Calculated properties

Crystal; Symmetry; Case; Method; Remark; Isotropic ¹³⁹La hyperfine coupling a [MHz]; Axial ¹³⁹La hyperfine coupling b (A∥ = a + 2b) [MHz]
hexagonal La2O3; P-3m1, trigonal; silicon-nitrogen pair (Si(La)–N(O)), charge +1, spin 1/2, on the O site with 6 La at a mean 2.73 Å, about Cs symmetry, nucleus: La with 6 O at 2.37 to 2.68 Å and 1 N at 2.69 Å, 2.69 Å from the atom with the most spin, mean of 2 alike; r2SCAN on HSE06 geometries; "this charge is never the stable one; the isotropic part lacks core polarization"; -18.4; 3.15
ordered Hf0.5Zr0.5O2; Pc, monoclinic; lanthanum-aluminum pair (La(Zr)–Al(Hf)), polar orthorhombic phase, Hf and Zr in alternate (001) planes, charge -1, spin 1/2, about C1 symmetry, nucleus: La with 8 O at 2.32 to 2.75 Å, part of the defect, 2.5 Å from the atom with the most spin; r2SCAN on HSE06 geometries; "this charge is never the stable one; the isotropic part lacks core polarization"; 47.1; 19.1